Si3Sn2 (space group R3m) (on the lattice of Ge2Si3) was studied in SOGGA11, where its calculated energy gap equals 0.0 eV.

CsS2Sc (space group P6_3/mmc) (at 1.5 GPa) was studied in r2SCAN, where its lowest optical-branch frequency at the BZ center (negative for an imaginary mode) equals 51.65 cm^-1, its direction-averaged optical dielectric constant equals 5.404, its directionally averaged long-wavelength refractive index equals 2.325 and its birefringence (ne − no) equals -0.192.

Cd2Mg2SSe3 (space group P3m1) was studied in MACE-MPA-0 (machine-learned potential), where its ΔHf equals -1.0 eV atom⁻¹.

Within r2SCAN0, Ba3CaTe4 (space group Cmmm) (+1% biaxial strain in the (001) plane) is found to have a calculated energy gap of 3.2 eV.

AlCo2Ta (space group Fm-3m) (-0.75% biaxial strain in the (001) plane) was studied in r2SCAN (remark: without LO-TO splitting), where its highest Γ-point phonon frequency equals 333 cm^-1.

Within r2SCAN, Be3MgO4 (space group Cm) is found to have a theoretical density of 2.962 g/cm^3, a nearest-neighbor distance averaged over all atoms of 1.673 angstrom, a unit-cell parameter a of 10.35 angstrom, a cell parameter along the b axis of 2.834 angstrom, a c-axis lattice parameter of 4.969 angstrom and a conventional-cell β of 117.5 degrees.

Within PBEsol, AgBa2F8La (space group I4/mmm) is found to have an atomic volume of 18 Å³/atom.

LaMn2P4Ru2Y (space group C222) was studied in LDA, where its DOS within ~0.4 eV of EF equals 0.608 states/eV per atom.

La2O6SnSr (space group R3) was studied in PBEsol+D3, where its ΔHf equals -2.9 eV atom⁻¹.

Within LDA, HfI8Zr3 (space group R3m) (remark: doubtful: it includes the strain energy of another functional's geometry) is found to have a ΔHf of -1.3 eV atom⁻¹.

Within r2SCAN+D3(BJ), GaAlTe2 (space group P-6m2) is found to have a ΔHf of -0.4 eV atom⁻¹.

Within PBEsol, Sn4CdSeTe4 (space group R3m) (on the lattice of Sn4GeSeTe4) (remark: without LO-TO splitting) is found to have a highest Γ-point phonon frequency of 137 cm^-1.